K2O12P4Pb in No. 82 by r²SCAN shifted to the HSE06 gap + SOC -> refractive index extrapolated to infinite wavelength 1.64, ε_inf 2.68, n(589 nm) 1.66, birefringence in the long-wavelength limit 0.021, birefringence (λ = 589 nm) 0.023, Abbe's number 49
K8Po6Sr in No. 121 by r²SCAN+rVV10 -> Po–Po nearest-neighbor distance 3.18 Å, first-neighbor distance r(Sr–Po) 3.32 Å, first-neighbor distance r(K–Po) 3.63 Å
SrCaMn(PO4)2 in P-1 by HSE -> calculated min. direct gap 5.53 eV
PSeCl in C2/m by r²SCAN+rVV10 shifted to the HSE06 gap -> calculated energy difference ΔE (absorption onset minus band gap) 0.35 eV, threshold energy for direct absorption of 10 per micrometer 3.63 eV, 589 nm absorption coefficient due to k-conserving transitions 0.00 per μm, photovoltaic efficiency limit of a 0.5 μm film from direct optical transitions 5.1 %
Fr2PtSb in Amm2 by r²SCAN+rVV10 -> average volume of francium atoms by Bader partitioning 44.0 Å^3, average volume of platinum atoms by Bader partitioning 33.1 Å^3, average volume of antimony atoms by Bader partitioning 44.4 Å^3
Al16Os7Zr6 in No. 225 by r²SCAN -> ΔE_f -0.64 eV/atom
Br6GdPu in No. 5 by r²SCAN+rVV10 -> electron effective mass for density of states calculations 15 m₀, CB effective density of states at 300 K 1.5e+21 per cm³, energy offset of the next same-spin conduction band 0.02 eV, ΔE from CBM to opposite-spin CBM 1.44 eV, hole density-of-states effective mass 21 m₀, N_v at 300 K 2.4e+21 per cm³
Au5Zn3 in P4/mmm by r²SCAN -> first-neighbor distance r(Au–Zn) 2.67 Å
Y8MgC4 in C2/m by r²SCAN -> 46 component of the elastic stiffness tensor in Voigt notation 3.8 GPa
Li4MgNi3O8 in P2/c by r²SCAN+U -> b-axis electron effective mass 1.6 m₀, electron effective mass in a direction tilted 5 degrees from the c axis 1.9 m₀, electron eff. mass (5° off the (100) normal) 2.5 m₀
LaVO4 in P4/nbm by r²SCAN -> VB1–VB2 splitting 0.00 eV
AuBiPb2S3Te2 in No. 59 by r²SCAN+rVV10 -> number of 3p electrons per sulfur atom in filled states 4.7, occupied S 3p band centre relative to E_F -3.02 eV
Si6Y4Zn5 in No. 36 by r²SCAN -> ρλ along the worst axis 236 ×10⁻¹⁶ Ω m²
Hg3SiS2F6 in P-3m1 by r²SCAN+rVV10 -> ΔE_f -1.99 eV/atom
YScAu2Ge2 in P3m1 by r²SCAN -> shear modulus μ 50.8 GPa, Young's modulus E 132 GPa, Poisson's ratio (μ) 0.29, density 9.42 g/cm3, bulk modulus 104 GPa, universal elastic anisotropy (A_U) 0.22
IO6Sr2 in No. 128 by r²SCAN -> electronic density of states at the Fermi level N(E_F) 0.12 per eV per atom